Simulation summary

According to a mean-field microkinetic model on optB88-vdW//rev-vdW-DF2 (worse than guessing on published processes), plasma-free ALD of Ni metal on Ni(111) by successive pulses of Ni(CH2CHCH2)2, O3 and H2 (doses: 10 Pa for 2 s then 100 Pa for 10 s then 100 Pa for 10 s, with 5 s purges) (remark: this model missed its lab check; the model has no sink for the precursor's carbon, so any that stays limits growth; unlimited, CVD-like growth from an endless supply of gas, with solid C favoured) has a net growth per cycle of nickel at a deposition temperature of 300 °C of 18 atoms/nm² and a net growth per cycle of nickel at a deposition temperature of 400 °C of 78 atoms/nm².
According to a mean-field microkinetic model on r²SCAN+rVV10//rev-vdW-DF2 (worse than guessing on published processes), thermal ALD of NiSi on Ni/Si-terminated NiSi(010) (axes b < a < c) from Ni(EtCp)2, then SiHCl3, then H2 (doses: 10 Pa for 2 s then 100 Pa for 10 s then 100 Pa for 10 s, with 5 s purges) (remark: this model missed its lab check; growth from the precursor alone may be false; the model has no sink for the precursor's carbon, so any that stays limits growth; some by-products' volatility is assumed; saturation is unsure, as dense layers rebuild the surface; no growth of NiSi; that may be false, as this functional puts deposition too far uphill) has a net growth per cycle of nickel at a deposition temperature of 100 °C of 0.00 atoms/nm² and a net growth per cycle of silicon at a deposition temperature of 100 °C of 0.00 atoms/nm².